First-principles data

At the SevenNet-0 (machine-learned potential) level, orthorhombic V3Sn3C4Ge2 (space group Pmm2) shows a cell volume per atom of 16.9 Å3/atom.